Simulation summary

According to PBEsol on HSE06 geometries, an oxygen–germanium defect pair (O_i–Ge_La) in hexagonal lanthanum oxide (space group P-3m1, #164) (charge 0, spin 1/2, about C1 symmetry, nucleus: O with 1 O at 2.19 Å and 5 La at 2.49 to 2.88 Å, with the most spin) (remark: this charge is never the stable one) has an isotropic ¹⁷O hyperfine coupling a of -62.2 MHz, an axial ¹⁷O hyperfine coupling b (A∥ = a + 2b) of -71.0 MHz, a quadrupole coupling eQVzz/h of ¹⁷O of -7.18 MHz and a net spin on the atom (in its Voronoi cell) of 0.480 electrons.

According to r²SCAN on r²SCAN+rVV10 geometries, one He atom in amorphous LaAlO3 (at one cell's bottleneck, in a ring of 3 Al, 1 La and 4 O atoms, centred 2.04 Å from the nearest atom of the undisturbed glass, closest contact He to O 2.20 Å) (remark: not checked against measurements; a learned potential made the glass; a lower site may be missing) has a barrier to diffusion (highest point of the easiest path through the glass, relative to the lowest site) of 0.88 eV.

At the PBEsol on HSE06 geometries level, a scandium–gallium defect pair (Sc_Zr–Ga_Zr) in monoclinic zirconia (charge -1, spin 1/2, about C1 symmetry, nucleus: Zr with 7 O at 2.05 to 2.29 Å, 4.75 Å from the atom with the most spin) (remark: this charge is never the stable one; the isotropic part lacks core polarization) shows an axial ⁹¹Zr hyperfine coupling b (A∥ = a + 2b) of -0.74 MHz.

At the B3LYP-D4/C-PCM level, the second transition state in the aqueous cleavage of the In-O bond of In(OH)2(H2O)-OIn(OH)2(H2O) (a cluster model of In2O3) by HO2⁻ (keeping its O-O bond) (3 further explicit waters, etchant at 1 mol/L, a path on which the metal first binds the new group; at this point: H transfer) shows a In-O distance (bond to the leaving group) of 2.181 Å and a magnitude of the imaginary frequency of 567 cm-1.

According to r²SCAN+rVV10, one Kr atom in amorphous ZrSiO4 (at one cell's bottleneck, in a ring of 3 Zr, 2 Si and 5 O atoms, centred 2.14 Å from the nearest atom of the undisturbed glass, closest contact Kr to O 2.56 Å, at the transition state) (remark: a learned potential made the glass; bonds of the glass change) has a harmonic wavenumber of the guest with the glass held still (highest mode) of 210 cm-1 and a harmonic wavenumber of the guest with the glass held still (2nd highest mode) of 150 cm-1.

At the transition-state theory on HSE06-D3(BJ)//r²SCAN+rVV10 with a CCSD(T) cluster correction level, the etch step (*Si)(*SiH)2SiI + I(g) → (*SiH)2SiI2 + *Si• (I• breaking the Si-Si back bond) on (110) surface of silicon with one H atop every top-layer Si atom (in-plane supercell area: 1.25 nm2) (remark: this method missed its lab check on barriers; semilocal DFT tends to lower or remove radicals' barriers) shows a log10 of the rate constant of crossing the barrier in s⁻¹ (from the adsorbed state, 25 °C) of -1.0, a log10 of the rate constant of crossing the barrier in s⁻¹ (from the adsorbed state, 250 °C) of 5.0 and a log10 of the rate constant of crossing the barrier in s⁻¹ (from the adsorbed state, 600 °C) of 8.2.

According to r²SCAN+rVV10, the reaction Si-N + H2 → Si-H + H-N of one molecule with one Si-N bond in Si4O5N2 glass (at one 1.84 Å Si–N bond chosen for both a low-energy transition state and a low-energy product, with the attacked Si bonded to 3 O and 1 N and the leaving N bonded to 3 Si at 110° and 142° to the bond) (remark: this method missed its lab check on reaction energies; a learned potential made the glass) has a reaction energy (from the free gas and the empty glass, negative if favourable) of -1.49 eV.

According to HSE06, Au on Si's site near the interface of pseudomorphic Si0.75Ge0.25 on Si(001) (interface 1, 2.1 Å into Si0.75Ge0.25, 4×Si coordination) (remark: one site in one model) has a net spin moment (charge state -1) of 0.00 μB, a length of the Au atom's shortest bond, to Si (charge state -1) of 2.384 Å and an intrinsic atomic orbital (IAO) charge of the Au atom (charge state -1) of 0.65 e.

According to HSE06, a copper–calcium defect pair (Cu_i–Ca_Al) in sapphire (alumina) (charge -1, spin 1/2, about C3 symmetry, nucleus: Cu with 6 O at 2.10 to 2.24 Å and 1 Al at 2.14 Å, part of the defect, 2.14 Å from the atom with the most spin) (remark: transition-metal guests' couplings missed their lab check; this charge is never the stable one; much of the isotropic part may be the PAW potential's error; the orbital term is left out, and may be large) has an isotropic ⁶³Cu hyperfine coupling a of 1973 MHz.

At the PBEsol ΔSCF on r²SCAN+rVV10 geometries level, a surface Hf atom (bonded to 6 O, and to O of the adsorbate; 1.6 Å below the adsorbate-free surface's top heavy atom) beside the adsorbed product of the step O-AlMeCl* + H2O → O-AlCl(OH)* + CH4 (earlier: AlMe2Cl monomer binds at O-H and loses Me as CH4) on OH-terminated m-HfO2(-111) (terminal OH: 2.3 nm⁻², bridging OH: 2.3 nm⁻²) (coverage = 0.76/nm2) (remark: its lab check passed, but had no case like this; the product may have lower forms; less sure for a transition metal in a compound) shows a core-level Hf 4f7/2 binding-energy shift (relative to the substrate's own line) of 0.21 eV.

At the r²SCAN on HSE06 geometries level, a silver-for-titanium substitution (Ag_Ti) in rutile (titanium dioxide) (charge 0, spin 1/2, about D2h symmetry, nucleus: Ti with 6 O at 1.90 to 2.01 Å, 3.6 Å from the atom with the most spin, mean of 4 alike) (remark: this charge is never the stable one) shows a net spin on the atom (in its Voronoi cell) of 0.015 electrons.

At the r²SCAN+rVV10 level, the reaction 1/2 I2(g) → I(surface) on initially bare Ru(10-10), after adsorbing 4.4 I per nm² (0.92 nm² cell) (remark: this method missed its lab check; r2SCAN+rVV10's magnetism here may be an artefact) shows a mean reaction energy (from zero up to this coverage) of -2.67 eV and a mean reaction energy (from 2.2 per nm² up to this coverage) of -2.70 eV.

According to HSE06 ΔSCF on r²SCAN geometries, a metal with a share of the trapped electrons at an O vacancy holding one H (charge -1; with two electrons trapped on metals) in amorphous 1:2:1 indium-gallium-zinc oxide (remark: not checked against measurements; a learned potential made the glass; without the cell's charged background, about 0.2 eV higher per unit of positive charge; some sites may ionize in a larger cell; most sites are probably less stable than at charge +1) has a core-level Zn 2p binding-energy shift (relative to its element's mean in the defect-free film, mean over 7 sites where that is Zn) of -0.27 eV, a core-level Zn 2p binding-energy shift (relative to its element's mean in the defect-free film, lowest of 7 sites where that is Zn) of -0.61 eV and a core-level Zn 2p binding-energy shift (relative to its element's mean in the defect-free film, highest of 7 sites where that is Zn) of 0.05 eV.

According to transition-state theory on r²SCAN+rVV10, a Ga monomer on Ir(100) (remark: this method missed its lab check on barriers; the prefactor is assumed, and may be tenfold off) has a rate per path of exchange with a surface atom (25 °C) of 5.6e-13 s⁻¹, a rate per path of exchange with a surface atom (100 °C) of 6.1e-08 s⁻¹, a rate per path of exchange with a surface atom (250 °C) of 0.034 s⁻¹ and a rate per path of exchange with a surface atom (400 °C) of 52 s⁻¹.

At the RPBE//r²SCAN+rVV10 level, the reaction O-Cu(hfac)* + HCOOH → O-Cu(O2CH)* + Hhfac (co-reactant's ligand exchange; following O-H* + Cu(hfac)2 → O-Cu(hfac)* + Hhfac; the grafted Cu is bonded to one O of the surface) on α-cristobalite SiO2(101) with single silanols (one OH per surface Si) at 4.9 per nm² (1.63 nm² simulation cell) (remark: r2SCAN+rVV10 missed its lab check on barriers; a higher saddle may lie on the way; the saddle may be that of another motion) shows an activation barrier (largest rise from a minimum to a saddle) of 1.05 eV, a transition-state energy (relative to the separated reactants) of 0.93 eV, a reverse barrier (largest rise from a minimum to a saddle) of -0.02 eV and an overall barrier (largest rise from any state to a later one, desorption included) of 1.07 eV.

According to PBEsol, the band of the C-H stretch of CH2 bonded to C and N (mixed with the C-H stretch of CH3 bonded to N; the lower in wavenumber of 2 such; 4 modes per cell) at the reacting site after the step N-H* + Hf(NEtMe)4 → N-Hf(NEtMe)3* + HNEtMe on β-Si3N4(0001) with 6.0 NH2/nm² and 6.0 NH/nm² (slab model with a cell area of 1.5 nm²) (remark: the product may have lower forms) has a mean length of the stretching bonds of 1.119 Å.